DFT results

According to GGA-PBEsol, the (110) surface of delta′-Ti2N (I41/amd) (4.4 Å film) has a work function φ of 3.33 eV.
According to LDA, the (11-20) surface plane of hexagonal MgSnN2 (P-6m2) (film 5.6 angstroms in thickness) (remark: doubtful) has a work function φ of 5.12 eV.
At the LDA level, a thin (001)-oriented layer of TiCu2 (ca. 9 Å thick, in the ordered crystal's own setting, outermost Cu sites occupied by Si) shows a work function φ of 3.71 eV.
At the PBE+D3(BJ) level, a two-dimensional crystal of monoclinic Ta2PdS6 (C2/m) (2-layer) shows a work function φ of 5.48 eV.
According to PBE+D3(BJ), a sheet of AgBiAsCl (R3m) (4 layers) (remark: doubtful) has a work function φ of 3.67 eV.
According to WC, the (100) surface plane of monoclinic WMoSi4 (C2/m) (film 15.8 angstroms in thickness) has a work function φ of 4.51 eV.
At the BLYP level, the (11-20) surface plane of rhombohedral InGaTe2 (R-3m) (film 8.5 angstroms in thickness) shows a work function φ of 4.35 eV.
At the LDA level, the (10-10) surface plane of trigonal Zr3CN2 (P-3m1) (film 5.6 angstroms in thickness) shows a work function φ of 3.89 eV.
According to PBE+D3(BJ), a two-dimensional crystal of monoclinic Hf2ZrTaSe8 (C2/m) (2-layer) has a work function φ of 5.03 eV.
At the AM05 level, the (010) surface plane of orthorhombic TiTaSi4 (Amm2) (film 7.1 angstroms in thickness) shows a work function φ of 4.61 eV.
At the LDA level, the (111) surface plane of AuCu3-type MgPd3 (film 9.0 angstroms in thickness) shows a work function φ of 4.88 eV.
At the GGA-PBE level, the (100) surface plane of tetragonal TaTe4 (P4/mcc) (film 6.6 angstroms in thickness) shows a work function φ of 4.77 eV.
According to LDA, the (010) surface plane of orthorhombic AuCuIn8 (C222) (film 11.9 angstroms in thickness) has a work function φ of 4.08 eV.
At the LDA level, the (110) surface plane of orthorhombic TiNbGa2 (Pmmm) (film 9.1 angstroms in thickness) shows a work function φ of 4.94 eV.
At the GGA-PBEsol level, the (10-10) surface plane of hcp Sr (film 10.8 angstroms in thickness) shows a work function φ of 2.57 eV. Measurements on Sr (phase not stated) find a work function of 2.59 eV (polycrystal, not well substantiated, thermionic).
At the WC level, a two-dimensional crystal of monoclinic MoReS4 (Pm) (1 layer thick) shows a work function φ of 4.61 eV.
At the GGA-PBEsol level, the (001) surface plane of orthorhombic Nb2VSi6 (C222) (film 6.5 angstroms in thickness) shows a work function φ of 4.01 eV.
According to MS2, a thin (311)-oriented layer of Al (film thickness ~11 Å) has a work function φ of 4.30 eV.
According to GGA-PBEsol, the point defect I_Te (next to 1 Hf and 2 Zr) in a sheet of HfZrNbTe6 (site fraction 1/18) (remark: doubtful) has a work function φ of 4.57 eV.
According to GGA-PBE, the (111) surface of L12 Fe3Pd (Pm-3m) (8.6 Å film) has a work function φ of 4.70 eV.
At the LDA level, a (001) film of TiRuGe (about 12 Å thick (on the ordered crystal's own axes)) shows a work function φ of 4.09 eV.
According to LDA, the (001) surface plane of rutile VO2 (film 6.8 angstroms in thickness) has a work function φ of 4.74 eV. Experiment gives VO2 (P21/c) a work function of 4.81 eV.
According to GGA-PBEsol, a thin (100)-oriented layer of RuO2 (thickness of about 11 Å, with substitution of the outermost O by S) has a work function φ of 5.47 eV.
According to GGA-PBEsol, the (100) surface plane of tetragonal NaZnSb (P4/nmm) (film 6.6 angstroms in thickness) has a work function φ of 3.51 eV.